Calculations on a surface Zn atom (bonded to 2 F and O, and to N of the adsorbate; 0.2 Å below the adsorbate-free surface's top heavy atom) beside intact adsorbed aniline on wurtzite ZnO(101̄0) bearing 11.9 F per nm² after fluorination (surface concentration Γ = 0.75 nm⁻²) with HSE06 ΔSCF on r2SCAN+rVV10 geometries (remark: its lab check passed, but had no case like this; the surface is metastable, as it has a lower form; a bond of the surface opens) yield a Zn 2p3/2 binding energy shift relative to the substrate peak of 0.76 eV.